1. monoclinic HfO2 in P21/c, Sr on Hf's site, net spin 2 μB at charge +2 and 1 μB at charge +1, in a metastable form at charge +1: r2SCAN meta-GGA (remark: one charge would lose its carrier to a band; the host also self-traps holes; from an extrapolated curve; such barriers missed their lab check, and real ones can be far lower) Eb,p (classical, CC diagram, q = +1 before capture) 0.28 eV, non-radiative hole-capture barrier by Marcus theory, starting from charge state +1 0.28 eV